First-principles data

AlNTa (P4/nmm, tetragonal) was studied in PET-OMat-S (machine-learned potential), where its elastic constant C11 equals 349.4 GPa, its elastic constant C12 equals 153.9 GPa, its elastic constant C13 equals 80.98 GPa, its elastic constant C33 equals 171.4 GPa and its elastic constant C44 equals -26.18 GPa.

Cd₃MgS₃Se₂Zn (P1, triclinic) (P1 ordered phase, 47% dissimilar pairs) was studied in SevenNet-0 (machine-learned potential), where its polycrystalline transverse sound velocity equals 1.892 km s⁻¹ and its elastic Debye temperature θ_D equals 215.0 K.